## ordered Ta₀.₂₅Nb₀.₇₅ [Fm3̄m, #225], (110) surface, 4.7 Å film
PBEsol results
density of states within about 0.2 eV of the Fermi level: 1.421 states/eV per atom

## InBiMnTe₄ [R3m, #160]
LDA results
density of states within about 0.2 eV of the Fermi level: 0.399 states/eV per atom
spin polarisation near the Fermi level: 11.81 %
largest spin moment on one atom: 4.454 μB

## ordered FeS₀.₅Se₀.₅ [P4mm, #99], free-standing 2D crystal, 2 layers
LDA results
remark: doubtful
density of states within about 0.2 eV of the Fermi level: 0.623 states/eV per atom

## La₂TeI₂ [R3̄m, #166], free-standing 2D crystal, 2 layers
vdW-DF-cx results
density of states within about 0.2 eV of the Fermi level: 0.476 states/eV per atom

## MoTaAs₂I₂ [Cm, #8], free-standing 2D crystal, 1 layer
PBE+D3(BJ) results
remark: doubtful
density of states within about 0.2 eV of the Fermi level: 0.396 states/eV per atom

## TiSTe [P3m1, #156]
PBE results
density of states within about 0.2 eV of the Fermi level: 0.414 states/eV per atom
mean Fermi velocity: 3.343 10⁵ m/s

## HfV3 [Cmmm]
PBE results
density of states within about 0.2 eV of the Fermi level: 1.623 states/eV per atom

## AgCo [R3̄m, #166], (101̄0) surface, 3.9 Å film
PBEsol results
density of states within about 0.2 eV of the Fermi level: 1.655 states/eV per atom
spin polarisation near the Fermi level: -81.36 %
largest spin moment on one atom: 1.909 μB

## CoPt2Ni [Pmmm], (110) surface, 6.5 Å film
PBE results
density of states within about 0.2 eV of the Fermi level: 1.359 states/eV per atom
spin polarisation near the Fermi level: -67.19 %
largest spin moment on one atom: 2.046 μB

## CoPtNi [P4/nmm], (100) surface, 3.9 Å film
PBEsol results
remark: doubtful
density of states within about 0.2 eV of the Fermi level: 1.406 states/eV per atom
spin polarisation near the Fermi level: -59.05 %
largest spin moment on one atom: 1.939 μB

## SnZnNiFe [P4mm, #99]
WC results
density of states within about 0.2 eV of the Fermi level: 0.780 states/eV per atom
mean Fermi velocity: 2.903 10⁵ m/s
spin polarisation near the Fermi level: -53.79 %
largest spin moment on one atom: 2.460 μB

## orthorhombic PtSi [Pnma, #62], (001) surface, 8.9 Å film
PBEsol results
remark: doubtful
density of states within about 0.2 eV of the Fermi level: 0.430 states/eV per atom

## Hf2SSeTe2 [Cm], sheet, 1 layer
r2SCAN+rVV10 results
remark: doubtful
density of states within about 0.2 eV of the Fermi level: 0.130 states/eV per atom

## L12 MnPt₃
r2SCAN results
density of states within about 0.2 eV of the Fermi level: 0.706 states/eV per atom
mean Fermi velocity: 4.789 10⁵ m/s
spin polarisation near the Fermi level: 21.28 %
largest spin moment on one atom: 4.064 μB
observed: ordered moment 3.6 μB (for Mn)

## YLa [P6̄m2, #187]
PBEsol results
density of states within about 0.2 eV of the Fermi level: 1.839 states/eV per atom
mean Fermi velocity: 2.766 10⁵ m/s
shear modulus (Hill average): 17.29 GPa
Young's modulus (Hill average): 44.35 GPa
elastic constant C11: 56.48 GPa
elastic constant C12: 18.77 GPa

## WC-type NbN, (112̄0) surface, 7.4 Å film
PBE results
density of states within about 0.2 eV of the Fermi level: 0.553 states/eV per atom